compound	space group	method	remark	formation energy [eV per atom]
CuGeAsSe	R3m	r2SCAN	-	-0.20
Al4CuPdSc2	Amm2	r2SCAN	-	-0.67
BiSnAuAg4Sb	I212121	r2SCAN+rVV10	doubtful: it includes the strain energy of another functional's geometry	0.11
Bi4SrBaO8	Cm	LDA	doubtful: it includes the strain energy of another functional's geometry	-1.95
Pd18Ta2Cd3Mg	I4mm	HSE06	doubtful: it includes the strain energy of another functional's geometry	-0.55
Zn2Au2Pd3Ni	Fmmm	PBEsol	-	-0.26
Sc4Mn4Pb3Si	I4mm	r2SCAN+rVV10	-	-0.40
La4PdPtN4	Cmmm	SevenNet-l3i5 (machine-learned potential)	-	-1.22